Simulation summary

formula & symmetry & case & functional & defect formation enthalpy ΔH$_{f}$ [eV] \\
\hline
Sc$_{5}$Ti$_{3}$N$_{8}$ & R-3m, no. 166 & neutral Ti$_{\mathrm{Sc}}$ defect (site 3 of 3), 32-atom host supercell, chemical potentials taken from the elemental phases & r2SCAN meta-GGA & 0.74 \\